With DFT (PBEsol), we obtain for monoclinic LaP5 (P21/m) (remark: doubtful: this method may have relaxed the cell to another structure than the given one) a minimum first-shell distance around La of 2.880 angstrom and a longest center-to-vertex distance in the La coordination polyhedron of 3.261 angstrom.

With DFT (PBEsol), we obtain for monoclinic La4Y2O9 (C2/m) a minimum first-shell distance around La of 2.323 angstrom and a longest center-to-vertex distance in the La coordination polyhedron of 2.795 angstrom.

Calculations on monoclinic LaYCo4Au4As4 (Pm) with DFT (PBEsol) yield a minimum first-shell distance around La of 3.007 angstrom and a longest center-to-vertex distance in the La coordination polyhedron of 3.507 angstrom.